Calculated properties

Q: What does DFT (LDA) give for KScIn2Br6 [R3] (at 1.5 GPa)?
A: The calculated smallest direct gap is 2.435 eV.

Q: What does hybrid DFT (HSE06) give for Au4Sc4TeSe7 [Pm]?
A: The calculated smallest direct gap is 1.615 eV.

When ZnS (P63mc) is measured, the band gap is 3.85 eV (4H).
Task: estimate the HISS result for 4H-ZnS (started as P63mc).
Answer: calculated smallest direct gap 3.959 eV

Task: estimate the DSH result for C2HgN2 [I-42d] (+4.5% shear strain between [110] and [001]).
Answer: calculated smallest direct gap 8.715 eV

Q: What does hybrid DFT (HSE06) give for In3GaAl2As6 [Cm] (+2.4% biaxial strain in the (001) plane)?
A: The calculated smallest direct gap is 0.931 eV, the median energy of the optical transitions is 4.584 eV, the energy relative to the unstrained cell is 10.19 meV/atom and the mean in-plane stress, positive in tension is 2.658 GPa.

Task: estimate the hybrid DFT (HSE06) result for Sc2TaNbO8 [Pnc2] (at 4 GPa).
Answer: calculated smallest direct gap 4.681 eV

Q: What does rev-vdW-DF2 give for C16H6S6 [C2/c] (at 2 GPa)?
A: The calculated smallest direct gap is 1.603 eV.

Task: estimate the HSE06+D3 result for HfTiSnS6 [R-3] (+2.25% uniaxial strain along [11-20], other dimensions held).
Answer: calculated smallest direct gap 1.503 eV, energy relative to the unstrained cell 3.878 meV/atom and uniaxial stress, positive in tension 2.656 GPa